Calculations on iron-site cobalt in CaRuFeSi$_2$ (I$\bar{4}$m2, tetragonal) (1/5 substitution) with PBEsol (remark: doubtful: the average over energy may be far from the value at the Fermi level itself, and can even change the other way) yield a density of states within about 0.4 eV of the Fermi level of 0.710 states/eV per atom. Calculations on WReS$_4$ (Pmmn, orthorhombic) with rVV10 yield an energy of formation of -0.63 eV/atom. With r2SCAN, we obtain for MgZn$_2$F$_6$ (P$\bar{3}$1m, trigonal) a hole mass (harmonic mean over directions) of 2.235 m_e. With SOGGA, we obtain for gold-site lithium in Y$_3$Ru$_2$Au (P4/mmm, tetragonal) (1/4 substitution) a density of states within about 0.4 eV of the Fermi level of 0.556 states/eV per atom. With vdW-DF3-opt2, we obtain for a neutral O interstitial in Cs2LiRhCl6 (P-3m1) (30-atom cell) a calculated widest gap near the Fermi level of 1.554 eV and a calculated gap between filled and empty levels of 1.554 eV. Calculations on the (010) surface of RuSb (Pnma) (3.8 Å film) with PBEsol yield a mean distance to the nearest neighbour of 2.575 Å, a distance between the film's outermost nuclei of 2.720 Å and a shortest distance between two atoms of 2.575 Å. Calculations on a (100)-oriented surface of NbWMo$_2$ (Immm, orthorhombic) (9.5-Å-thick slab) with r²SCAN+SOC yield a work function of 4.01 eV. With r²SCAN+rVV10, we obtain for a free-standing 2D crystal of ordered HfS$_{0.2}$Se$_{1.6}$Te$_{0.2}$ (Cm, monoclinic) (N = 2 layers) an electron affinity of 4.98 eV.